CaSnF6 [Fm-3m], (001) surface, 4.2 Å film / HSE06 hybrid DFT / calculated bandgap 7.7 eV